{"compound": "transition state of the gas-phase protolysis MoOCl4 + (CH3)2NNH2 → MoO(CH3N(CH3)NH)Cl3 + HCl", "system": "on the singlet surface", "method": "ωB97X-D3(BJ)", "length of the breaking Mo–Cl bond [Å]": 2.81, "Mayer bond order for the Mo-Cl bond being cleaved": 0.44, "length of the breaking H–N bond [Å]": 1.32, "Mayer bond order for the H-N bond being cleaved": 0.33, "Mo-N distance (forming bond) [Å]": 2.07, "MBO of the forming Mo–N bond": 1.25}
{"compound": "wurtzite GaN co-doped with Ca (4.17% of cation sites) and Si (4.17% of cation sites)", "system": "zero stress, single Ga44Ca2Si2N48 SQS, lowest-energy unconstrained switching path found, 48 f.u. reversed", "method": "PBEsol", "remark": "not checked against measurements", "barrier height for polarization switching [meV per formula unit]": 103.7}
{"compound": "beta-Ga2O3", "space_group": "C2/m", "system": "Ag on Ga's site, on the Ga site with 6 O neighbours at a mean 2.00 Å, net spin 0 μB at charge +2 and 1 μB at charge +1", "method": "DD-r2SCAN", "generalised configuration coordinate offset ΔQ between the +2 and +1 charge states [amu^½ Å]": 2.04, "maximum ionic displacement between the +2 and +1 charge states [Å]": 0.22}
{"compound": "α-cristobalite SiO2(101) terminated by 4.9 non-geminal single silanol groups per nm²", "system": "reaction O-H* + HfCp(NMe2)3 → O-Hf(C5H5)(NMe2)2* + HNMe2 (first ligand exchange), slab model with a 1.63 nm² lateral cell", "method": "r2SCAN+rVV10", "Bader partial charge of the reacting oxygen atom at the transition state [e]": -1.54, "Bader partial charge of the reacting hydrogen atom at the transition state [e]": 0.57, "Bader partial charge of the reacting hafnium atom at the transition state [e]": 2.35, "Bader partial charge of the reacting nitrogen atom at the transition state [e]": -1.25}
{"compound": "monoclinic HfO2", "space_group": "P21/c, monoclinic", "system": "Al_Hf–N_O center, charge +3, spin 1/2, on the O site with 3 Hf at a mean 2.08 Å, about C1 symmetry, nucleus: N with 2 O at 1.30 to 1.35 Å, 1 Al at 1.92 Å and 1 Hf at 2.84 Å, part of the defect and with the most spin", "method": "DD-PBE0 on HSE06 geometries", "¹⁴N isotropic hyperfine coupling constant [MHz]": 39.1, "¹⁴N anisotropic hyperfine constant b (A∥ = a + 2b) [MHz]": 34.2, "¹⁴N nuclear quadrupole coupling constant [MHz]": 4.79, "Voronoi spin population of the atom [electrons]": 0.564}
{"compound": "clean W(110)", "system": "reaction C2H3O2* → C2H3O* + O* at a full inhibitor layer of acetic acid (bound by AcOH → C2H3O2* + ½ H2; 7.4 per nm²), 1.48 nm² of surface per supercell", "method": "transition-state theory on r2SCAN+rVV10", "remark": "this method missed its lab check on layers' densities and losses", "Arrhenius Ea of the forward reaction at 250 °C [eV]": 2.15, "log10 of the forward pre-exponential factor (in s⁻¹) at 250 °C": 13.3, "base-10 logarithm of the forward rate constant in s⁻¹ at 250 °C": -7.5, "base-10 logarithm of the per-site forward rate in s⁻¹ at 250 °C, assuming no reverse reaction": -7.5}
{"compound": "wurtzite GaN with Gd on 25% of the cation sites", "system": "stress-free, one quasi-random Ga36Gd12N48 cell", "method": "HSE06", "remark": "not checked against measurements", "a lattice parameter [Å]": 3.358, "c [Å]": 5.313}
{"compound": "α-AlF3(01-12) with one added AlF3 unit", "system": "reaction AlCl2* + F* + HCl(g) → AlCl3* + HF(g) at the added Al atom (originally bonded to 5 F), 1.92 nm² cell", "method": "rev-vdW-DF2//r2SCAN+rVV10", "remark": "not checked against measurements; a state may be metastable", "reaction energy of the ligand's uptake [eV]": 0.48}
{"compound": "O at an interstitial site in low-density amorphous InGaZnO4, ρ = 5.24 g cm⁻³", "system": "at a site where it rests at charge 0 as a peroxide ion, with O bonded to Ga at 1.94 Å, Ga at 1.97 Å, and O bonded to Zn at 1.97 Å, In at 2.34 Å, Fermi level at the conduction band minimum, against ½O2", "method": "r2SCAN", "remark": "a learned potential made the glass; not checked against measurements, and a related check on crystals missed; one site in one model; includes a lasting rearrangement of the glass", "defect formation energy, q = -2 [eV]": -0.75}
{"compound": "BN* → B* + N* on Si-terminated tetragonal MoSi2(112)", "method": "rev-vdW-DF2", "remark": "this method missed its lab check; the surface itself rearranges", "reaction barrier measured from the adsorbed reactant [eV]": 1.34}
{"compound": "N + As system (two neutral atoms in free space)", "system": "ΔE = E_pair − ΣE_atom, lowest electronic state identified", "method": "scalar-relativistic MP2", "remark": "not checked against measurements; less sure, as one determinant describes the pair poorly", "V(r = 0.45 Å) [eV]": 655.1}
{"compound": "clean Ru(0001)", "system": "reaction Hf(NMe2)4 → Hf(NMe2)3* + NMe2* (Hf(NMe2)4 = tetrakis(dimethylamido)hafnium) at a full inhibitor layer of iodoethane (bound by EtI → C2H4* + I* + ½ H2; 2.5 per nm²), 1.57 nm² supercell, gas pressure 10 Pa", "method": "transition-state theory on rev-vdW-DF2//r2SCAN+rVV10", "remark": "not checked against measurements; from a constrained structure, not a true saddle; the inhibitors move aside, over an unknown barrier; the product can fall back, so it assumes a further step that takes 1 s; with estimated vibrations", "log10 of the net turnover frequency in s⁻¹ at 150 °C, neglecting competing reactions": -23.0, "log10 of the net turnover frequency in s⁻¹ at 250 °C, neglecting competing reactions": -22.4, "log10 of the net turnover frequency in s⁻¹ at 350 °C, neglecting competing reactions": -22.0}